Computed values

SScSe in P$\bar{1}$ (at 300 K) was studied in r²SCAN, where its median free path of the heat carriers equals 13 nm, its median velocity of the phonons responsible for heat conduction equals 2.4 km/s and its median phonon lifetime (heat-carrying modes) equals 5.1 ps. CuF$_4$Ni in P2$_1$/c (at 600 K) was studied in r2SCAN+U, where its median free path of the heat carriers equals 6.6 nm, its median velocity of the phonons responsible for heat conduction equals 2.7 km/s and its median phonon lifetime (heat-carrying modes) equals 2.1 ps.